First-principles data

With r2SCAN+U+rVV10, we obtain for RbPbMnBr5 (rubidium lead manganese bromide) (C2/c) an average Bader volume per Rb atom of 30.2 Å3, an average Bader volume per Pb atom of 25.6 Å3, an average Bader volume per Mn atom of 15.4 Å3 and an average Bader volume per Br atom of 43.3 Å3.